RbNaIrCl$_{6}$ (P312, no. 149)
functional: r²SCAN+rVV10
ab-plane effective electron mass: 10 m_e

titanite-type CaGe2O5 (C2/c)
functional: DFT-r2SCAN
electron effective mass along a direction 10° from [001]: 0.35 m_e
electron effective mass m$_{e}$* along the b direction: 0.36 m_e
effective mass of electrons at an angle of 10° to the normal of the (100) plane: 0.39 m_e

potassium dioxodithiomolybdate (C2/c, no. 15)
functional: r²SCAN+rVV10
electron effective mass along the c axis: 0.74 m_e
electron effective mass m$_{e}$* along the b direction: 1.3 m_e

CuCr2O7·2H2O (P21/c)
functional: r²SCAN+rVV10
electron effective mass m$_{e}$* along the b direction: 7.7 m_e
electron mass 6° off the a-axis: 43 m_e

Rb2K2CdAs2 (R-3m)
functional: r²SCAN+rVV10
ab-plane effective electron mass: 0.28 m_e
electron effective mass along the c axis: 0.25 m_e

Sr$_{2}$MnSbO$_{6}$ (I4/m, no. 87)
functional: r²SCAN+U
ab-plane effective electron mass: 1.6 m_e
electron effective mass along the c axis: 0.65 m_e

Na3Mn2SbO6 (C2/m)
functional: r²SCAN+U
m$_{e}$* (7° from c*): 0.43 m_e
electron effective mass perpendicular to that direction: 0.38 m_e

C$_{20}$H$_{18}$Cl$_{4}$N$_{8}$Pd$_{2}$ (P$\bar{1}$, no. 2)
functional: r²SCAN+rVV10
effective mass of electrons at an angle of 3° to the crystallographic b axis: 5.6 m_e
electron mass 19° off the a-axis: 22 m_e

K$_{8}$P$_{2}$Po (Immm, no. 71)
functional: r²SCAN+rVV10
electron effective mass m$_{e}$* along the b direction: 0.21 m_e
electron effective mass along a: 0.22 m_e
electron effective mass along the c axis: 0.22 m_e

Rb$_{2}$SmHoSe$_{4}$ (P2/m, no. 10)
functional: r²SCAN+rVV10
electron effective mass m$_{e}$* along the b direction: 0.46 m_e
electron effective mass along a: 0.51 m_e
effective electron mass along c*: 0.72 m_e

SrTh(BO$_{3}$)$_{2}$ (R$\bar{3}$, no. 148)
functional: DFT-r2SCAN
ab-plane effective electron mass: 0.62 m_e
electron effective mass along the c axis: 0.73 m_e

ZnNi2O4 (I41/a)
functional: r²SCAN+U
ab-plane effective electron mass: 0.93 m_e
electron effective mass along the c axis: 2.1 m_e